Simulation summary

orthorhombic cesium germanium tribromide [Cmc21, orthorhombic] by HSE06+D3 -> volume 34 Å³ per atom
orthorhombic CaSr2ONH [Pnma, orthorhombic], (001) surface plane by r²SCAN -> E_vac − E_VBM (semilocal DFT) 2.63 eV, electron affinity at the semilocal level 0.17 eV